DFT results

We ran r²SCAN on Ba2Mg12Al5 in R-3m, No. 166 and found that its ħω_p (intraband, unscreened) is 3.38 eV, its minimum Drude plasma frequency over polarization directions is 3.27 eV, its ħω of the lowest plasmon is 10.97 eV, its −ε1/ε2 at 633 nm is 0.83, its solar absorptance of an opaque sample is 25 % and its T_vis of a 10 nm film is 17 %.
We ran r²SCAN+U on CuSiO3·H2O dioptase and found that its AFM ordering temperature (TN) is 12 K, its mean-field ordering temperature is 26 K, its Weiss temperature is -17 K, its magnon bandwidth W is 15 meV, its highest magnon speed is 5.2 km s⁻¹ and its smallest spin wave velocity is 2.2 km s⁻¹. Measurements on it find a Curie-Weiss temperature of -70 K (dioptase, polycrystal, vibrating-sample magnetometer).
We ran r²SCAN+U on TiV2O6 in C2/m, No. 12 and found that its Bader volume averaged over Ti sites is 7.1 Å^3, its Bader volume averaged over V sites is 7.7 Å^3 and its Bader volume averaged over O sites is 14.7 Å^3.
When MnTaTe2 in Cmce, No. 64 is calculated with r²SCAN+rVV10, the N_3d(EF) of Mn in states/(eV·Mn atom) is 0.31, the N_5d(EF) of Ta in states/(eV·Ta atom) is 0.59, the N_5s(EF) of Te in states/(eV·Te atom) is 0.005 and the N_5p(EF) of Te in states/(eV·Te atom) is 0.13.
When Cs4Be3O5 in C2/c is calculated with r²SCAN, the distance to the convex hull is 9 meV per atom, the cohesive energy of the solid is 4.49 eV atom⁻¹ and the density is 4.74 g/cc.
We ran HSE on NaTlBeF4 in P21/m and found that its calculated direct band gap is 6.07 eV, its calculated band gap with SOC is 5.66 eV and its calculated Eg^dir (with SOC) is 5.81 eV.
We ran r²SCAN on Mg2Ni3Sn2 in R3m, No. 160 and found that its V/N is 16 Å3/atom.
We ran HSE on CaAgSF in P4/nmm, No. 129 and found that its calculated direct band gap is 2.32 eV and its calculated band gap with SOC is 2.31 eV.
When YbZn13 in Fm-3c, No. 226 is calculated with r²SCAN, the calculated Eg is 0.0 eV.
We ran r²SCAN+rVV10 on CsRbSe2 in P-62m and found that its magnitude of CQ(Rb) is 2.74 MHz and its highest pure quadrupole resonance frequency of rubidium is 1.44 MHz.
We ran r²SCAN+U on VP3O9 in P212121, No. 19 and found that its avg. Bader charge (V) is 2.11 e, its avg. Bader charge (P) is 3.89 e and its avg. Bader charge (O) is -1.53 e.
We ran r²SCAN on Ce3Tl5 in Cmcm, No. 63 and found that its NN Tl–Tl separation is 3.13 Å and its Ce–Tl nearest-neighbor distance is 3.22 Å.
We ran r²SCAN on Bi6Zn2Ru8O27 in C2, No. 5 and found that its μ0M is 0.001 T and its spin polarization ratio at the Fermi level is -55 %.
We ran r²SCAN on Rb2PbHgO4 in C2 and found that its V/N is 20 Å3/atom.
We ran r²SCAN on Li2MnSiS4 in I-4, No. 82 and found that its principal component of the electric field gradient at the sulfur site is 11.3 ×10²¹ V/m², its η of the EFG at S is 0.32, its magnitude of CQ(S) is 18.9 MHz and its highest pure quadrupole resonance frequency of sulfur is 9.60 MHz.
We ran r²SCAN on ZrTiNi4 in F-43m and found that its reflectance at a wavelength of 450 nm is 56 %, its reflectance at a wavelength of 550 nm is 63 %, its reflectance at a wavelength of 633 nm is 69 % and its reflectance at a wavelength of 650 nm is 69 %.